Calculated properties

formula, symmetry, case, functional, remark, result
the gas-phase reaction Ge(hmds)2 + NH3 → Ge(NH2)(hmds) + SiMe3(NHSiMe3), -, hmds: bis(trimethylsilyl)amido, PBE0-D3(BJ), not checked against measurements; the barrier from the reactants' complex may be much higher, "single-step enthalpy barrier at 298 K from separated reactants 20.6 kJ/mol; Eyring activation entropy of one step at 298 K and 1 bar, with separated reactants as reference -162 J/(mol K)"
bare Ru(0001), -, "reaction [C5H9O2]* + Ru(tmm)(CO)3 → [C5H9O2]Ru(tmm)(CO)2* + CO (Ru(tmm)(CO)3 = tricarbonyl(trimethylenemethane)ruthenium) at a full inhibitor layer of pivalic acid (bound by tBuCOOH → C5H9O2* + ½ H2; 3.8 per nm²), less one molecule per cell,, 1.57 nm² cell", r²SCAN+rVV10, not checked against measurements; the separated products may be too high, E(separated products) − E(separated reactants) 0.71 eV
the reaction Al(CH3)2Cl* → Al(CH3)Cl* + CH3* on Al-terminated θ-CuAl2(001) precovered with 21.9 Cu per nm², -, 1.46 nm² cell, rev-vdW-DF2, "this method missed its lab check on clean surfaces' barriers; the surface itself rearranges; the layer rearranges into a lower form than its reference; an adsorbed state may be short-lived; it may split as it lands; the layer has a lower arrangement that the search missed; the barrier may be too high, as the path starts above the reactants' lowest state; counts from the reactant's rearranged layer; the top may be too high, as its layer is in a higher form than the reactant's; the layer is metastable", barrier height from the adsorbed reactant to the transition state 0.74 eV
bcc Fe, Im-3m, vacancy of Fe, RPBE, this method missed its lab check, "Ω_rel -1.6 Å3; biaxial strain coefficient of the formation energy, (110) plane, tensile strain positive 20 meV/%; slope of defect formation energy vs. axial tensile strain, uniaxial stress in the [100] direction 5 meV/%"
a-In–Ga–Zn–O with cation ratio In:Ga:Zn = 1:1:2, -, "In atom (bonded to 6 O at 2.10 to 2.39 Å), quenched structure 1, no defects", HSE06 on r²SCAN geometries, "such values missed their lab check, which had only other elements; a learned potential made the glass", quadrupole coupling constant C_Q of ¹¹⁵In -114 MHz
alpha-quartz SiO2, P3221, "Y on Si's site, with the pure elements as reservoirs", hybrid DFT (HSE06), a hybrid suits this metal reservoir poorly; not checked against measurements, "defect formation energy with EF halfway between the VBM and CBM 0.96 eV; E_f(q = -1, EF = E_VBM) 4.87 eV"
tmeda adsorbed on Si-terminated CoSi2(111) precovered with 2.7 Co per nm², -, "1.12 nm² cell, tmeda: tetramethylethylenediamine", rev-vdW-DF2, -, nearest surface Co distance from adsorbate N 2.08 angstrom; longest C–N bond in the adsorbed species 1.50 angstrom; adsorbate C–C bond length 1.53 angstrom
tetragonal La1 P2 Ru2, "I4/mmm, no. 139", structure optimized with r2SCAN, DFT (r2SCAN), -, ballistic conductance per unit area across the (001) plane 0.669 ×10¹⁵ S/m²; ballistic conductance per unit area across the (100) plane 0.440 ×10¹⁵ S/m²; ballistic conductance per unit area across the (110) plane 0.432 ×10¹⁵ S/m²; ballistic conductance per unit area across the (101) plane 0.503 ×10¹⁵ S/m²; ballistic conductance per unit area across the (111) plane 0.470 ×10¹⁵ S/m²
orthorhombic perovskite PZO, "Pbam, no. 55", interstitial palladium atom, DD-RSH-CAM, this charge state isn't settled, "d_min(Pd–O), q = +4 1.99 angstrom; d_min(Pd–O), q = +3 1.98 angstrom; d_min(Pd–O), q = +2 2.01 angstrom; d_min(Pd–O), q = 0 2.10 angstrom; d_min(Pd–O), q = -2 2.32 angstrom; d_min(Pd–O), q = -4 2.27 angstrom"
"initially bare Cu(111), then modified (added F: 4.6 per nm²)", -, "recoil ejection of F from the surface, kick along the outward normal to the F atom, which has 3 F-Cu bonds to the surface and is outermost, 0.66 nm² cell at 0 K", DFT (r2SCAN), -, mean length of its F-Cu bonds to the surface (before the kick) 2.07 Å; Bader charge on the kicked F atom before the kick -0.71 e; average Bader charge on the bonded Cu neighbours prior to recoil 0.20 e
clean molybdenum (110) surface, -, "reaction Ru(EtCp)2 → Ru(EtCp)* + EtCp* (Ru(EtCp)2 = bis(ethylcyclopentadienyl)ruthenium) at a full inhibitor layer of butanethiol (bound by BuSH → C4H9S* + ½ H2; 5.9 per nm²), less one molecule per cell,, surface cell area 1.54 nm²", r²SCAN+rVV10, "not checked against measurements; from a constrained structure, not a true saddle; the inhibitors move aside, over an unknown barrier; the top may be a constrained point on the way into the layer", "transition-state energy relative to the separated reactants 2.63 eV; change in transition-state energy on inhibition, inhibited minus uninhibited, most favourable site on each surface 5.12 eV"
"zirconium-doped HfO2, monoclinic P21/c polymorph, 25% cation-site doping", -, "stress-free, Hf24Zr8O64 SQS supercell, one configuration", HSE06 on r²SCAN+rVV10 geometries, not checked against measurements, "highest occupied state relative to that of the ferroelectric Pca2_1 phase (anion alignment) 0.03 eV; CBM relative to the polar Pca21 phase's CBM, anion-aligned -0.28 eV"
AlH(Me-amd) on Ni(111), -, "Me-amd: N,N'-dimethylacetamidinate", r²SCAN+rVV10//rev-vdW-DF2, "the same calculation in rev-vdW-DF2 missed its lab check; some starts fell apart, so it may be short-lived", "E_form using solid Al and CH4, NH3 and H2 gases as references 2.34 eV"
"Si dangling bond bonded to two Si atoms and one O atom near the SiO2/strained Si0.75Ge0.25(001) interface, Si0.75Ge0.25 at the in-plane lattice constant of Si", -, "0.7 Å into the Si0.75Ge0.25 from interface 2, total charge +1, reaction: Si-H + H in a bond of the channel → bare Si + H2", HISS, one path at one site in one model; the H2 is bound to the site; the same calculation in HSE06 missed its lab check, forward energy barrier 1.36 eV; reverse reaction barrier 0.91 eV; ΔE_rxn 0.45 eV
M-phase (P21/c) HfO2 (111) film with 3 layers of metal ions and vacuum on both sides, -, 4 H2O adsorbed on each surface per 49 Å² cell, r²SCAN+rVV10, not checked against measurements, "effective CN in cation plane 1, numbered from the surface inward and averaged over both faces 6.7; effective CN in cation plane 2, numbered from the surface inward and averaged over both faces 6.6"
Rh self-adatom on fcc Rh(100), -, unreconstructed surface, DFT-PBEsol, the same calculation in r2SCAN missed its lab check, "migration energy barrier 1.01 eV; activation energy of diffusion, formation plus migration 1.93 eV"
a-In–Ga–Zn–O with cation ratio In:Ga:Zn = 1:3:6, -, "O atom (bonded to 4 Zn; 3.78 Å from the defect) at an O vacancy holding one H (charge -1; as H on metal; the missing O was bonded to 2 Ga and 2 Zn; nearest metals Ga at 1.3 Å, Zn at 1.8 Å, Zn at 2.0 Å, Zn at 3.1 Å and Ga at 3.6 Å)", LAK on r²SCAN geometries, "such values missed their lab check; a learned potential made the glass; metals trap two of the electrons, and in HSE06 such forms are almost never as stable as charge +1; includes a lasting rearrangement of the glass", ¹⁷O quadrupolar coupling constant C_Q 1.76 MHz
"free-standing Hf0.5Zr0.5O2 slab (parent phase: tetragonal P42/nmc, orientation: (001), cation layers: 4)", -, "indexed on a 3.6 × 3.6 × 5.2 Å cell, Hf and Zr in alternate planes, in-plane lattice relaxed, with areas as cut, bare", r²SCAN+rVV10, "not checked against measurements; the film left that phase as it relaxed, and what it became depends on the search", "effective CN in cation plane 1, numbered from the surface inward and averaged over both faces 5.2; effective CN in cation plane 2, numbered from the surface inward and averaged over both faces 6.2"
"Sc,W-codoped polar orthorhombic HfO2 (Pca2₁) with 6.25% Sc and 3.12% W on the cation sites", -, "stress-free, Hf29Sc2WO64 SQS supercell, one configuration", hybrid DFT (HSE06), not checked against measurements, bulk modulus (Voigt–Reuss–Hill average) 206 GPa; G_VRH 114 GPa
A15 trimolybdenum silicide, -, "orientation-averaged, single crystal, diffuse surface scattering (p = 0)", PBEsol + a Boltzmann size-effect model, not checked against measurements; its bulk resistivity comes from a calculation that missed its lab check, "film resistivity ρ at t = 5 nm, T = 295 K 21.5 uOhm cm; film resistivity ρ at t = 10 nm, T = 295 K 17.0 uOhm cm; film resistivity ρ at t = 20 nm, T = 295 K 14.6 uOhm cm; film resistivity ρ at t = 50 nm, T = 295 K 13.3 uOhm cm"
amorphous In-Ga-O with In:Ga = 1:1, -, "O atom (bonded to 2 In and 1 Ga; to 3 In and 1 Ga without the defect; 2.64 Å from the defect) at an O vacancy (charge +2; the missing O was bonded to 3 In and 1 Ga; nearest metals In at 2.2 Å, Ga at 2.3 Å, In at 2.5 Å, In at 2.6 Å and Ga at 3.8 Å)", DFT (r2SCAN), such values missed their lab check; a learned potential made the glass, ¹⁷O quadrupolar coupling constant C_Q 4.65 MHz; EFG asymmetry parameter η 0.28
gaseous Mo(MeCp)(CO)(NO), -, name: carbonyl(methylcyclopentadienyl)(nitrosyl)molybdenum, B2GP-PLYP-D3(BJ)//ωB97X-D3(BJ), not checked against measurements; the double hybrid and the other functionals disagree; spin-contaminated, IP_vert 7.98 eV; adiabatic ionization energy 7.87 eV
wurtzite-type AlN with gallium substituted on 33.3% of the cation sites, -, "fully relaxed, single Al32Ga16N48 SQS, single domain", DFT (LDA), not checked against measurements, "stress-form piezoelectric constant (e33) 1.29 C/m²; stress-form piezoelectric constant (e31) -0.59 C/m²; stress-form piezoelectric constant (e15) -0.37 C/m²; e31,f -0.94 C/m²"
polar orthorhombic (Pca21) HfO2 with Er on 6.25% of the cation sites and compensating vacancies on 1.56% of the O sites, -, "one Hf30Er2O63 quasi-random supercell as a single-domain (111) film, equibiaxial strain of +2%, Voigt axes set with 1 on the long axis and 3 on the polarization vector counted from the fluorite structure", DFT (r2SCAN), not checked against measurements, second-order elastic constant C44 81 GPa; second-order elastic constant C55 49 GPa; second-order elastic constant C66 100 GPa
"Ir(111), with a quarter layer of O in fcc hollows (2×2)", -, "surface Ir atom (bonded to 9 Ir, and to Cl of the adsorbate; 1.2 Å below the adsorbate-free surface's top heavy atom; one of 2 alike) beside reacted PCl3 (split into Cl2P (on Ir and O) and Cl (on Ir)), coverage 0.98 per nm²", r²SCAN+rVV10, other products may be lower, shortest Ir-Ir bond distance 2.68 angstrom; maximum bond distance r_max(Ir–Ir) 2.78 angstrom; distance from surface Ir to the bonded Cl atom of the adsorbate 2.45 angstrom
wurtzite aluminum nitride, -, "antimony at the aluminum position, q = -2, defect density 1×10²⁰ cm⁻³, without phonon-carrier scattering, orientational average", HSE06 (partly with r²SCAN force constants) + T-matrix and Boltzmann transport, "the same calculation in r2SCAN missed its lab check on dopants that give free carriers; the defect's scattering is probably a little low; from a small supercell, whose images affect the defect strongly", phonon thermal conductivity at 200 K 103 W/m-K; phonon thermal conductivity at 400 K 68.9 W/m-K; phonon thermal conductivity at 600 K 54.0 W/m-K
the gas-phase reaction In(NHMe)3 → In(NHMe)2 + NHMe, -, -, ωB97M(2)//PBE0-D3(BJ), not checked against measurements, "bond dissociation enthalpy, ΔH_298 267.1 kJ/mol"
the gas-phase reaction Zn(NEt2)2 → Zn(NEt2) + NEt2, -, -, a collision-limit estimate on ωB97M(2)//PBE0-D3(BJ), not checked against measurements, "log10 k∞ (s⁻¹), upper bound, 200 °C -14.2; log10 k∞ (s⁻¹), upper bound, 300 °C -8.1; log10 k∞ (s⁻¹), upper bound, 400 °C -3.8"
the transition state of the gas-phase reaction HfI4 + Si(OH)(NH2)3 → Hf(OSi(NH2)3)I3 + HI, -, singlet path; second reactant: a molecular model of a silanol on nitride; surface modeled: silicon nitride, ωB97X-D3(BJ), "another of the model's groups binds in the highest saddle, which may lie too low", d(Hf–I) of the breaking bond 3.11 angstrom; Mayer bond order (MBO) of the Hf–I bond being broken 0.45; d(H–O) of the breaking bond 1.56 angstrom; Mayer bond order (MBO) of the H–O bond being broken 0.14; Hf···O separation in the nascent bond 2.07 angstrom; Hf–O Mayer bond order (forming bond) 0.77
gas-phase dissociation PCl2(OEt)⁺ → PCl2 + OEt⁺ (rearranged), -, -, ωB97M-V//ωB97X-D3(BJ), not checked against measurements, 0 K dissociation energy 0.79 eV
a-In–Ga–Zn–O with cation ratio In:Ga:Zn = 2:1:1, -, "H atom (neighbours Ga at 1.78 Å (which has 2 O), Zn at 1.80 Å (3 O), In at 2.23 Å (5 O); nearest O at 2.67 and 2.79 Å) at an O vacancy holding one H (charge 0; as H on metal; the missing O was bonded to 1 In, 1 Ga and 1 Zn; nearest metals Zn at 2.0 Å, Ga at 2.2 Å, In at 2.2 Å, Ga at 3.0 Å and Zn at 3.5 Å)", DFT (r2SCAN), not checked against measurements; a learned potential made the glass; the structure isn't a minimum in HSE06; it may ionize in a larger cell; this form is never the stable one in HSE06, isotropic ¹H HFCC 90.2 MHz; weakest principal hyperfine coupling to the hydrogen-1 nucleus 85.6 MHz; intermediate-magnitude principal value of the ¹H hyperfine tensor 85.9 MHz; strongest principal hyperfine coupling to the hydrogen-1 nucleus 99.1 MHz
the gas-phase reaction Ni(CO)3(PF3) → Ni(CO)3 + PF3, -, -, ωB97M(2)//PBE0-D3(BJ), this method missed its lab check, "bond dissociation enthalpy, ΔH_298 150.5 kJ/mol"